DFT results

crystal & symmetry & functional & remark & formation energy from the elements [eV atom⁻¹] \\
\hline
tetragonal Ti$_{4}$Mg$_{3}$ intermetallic & I4/mmm & PBEsol & - & 0.03 \\
Ga2Al4N5P & P3m1 & LDA & - & -1.09 \\
trigonal hafnium tantalum selenide HfTaSe$_{4}$ & P-3m1 & r²SCAN+rVV10 & - & -1.19 \\
hexagonal gold copper iron oxide AuCuFe$_{2}$O$_{4}$ & P-6m2 & r2SCAN & - & -1.14 \\
Cu2CdSnSe4 & Ama2 & PBEsol & - & -0.28 \\
MgZnPbVO6 & R3 & LDA & doubtful: it includes the strain energy of another functional's geometry & -2.11 \\
rhombohedral PbCd$_{3}$SeTe$_{3}$ & R3m & PBEsol & - & -0.34 \\
monoclinic Rb$_{4}$HClBr$_{2}$ & P2/m & HSE06 & doubtful: it includes the strain energy of another functional's geometry & -1.50 \\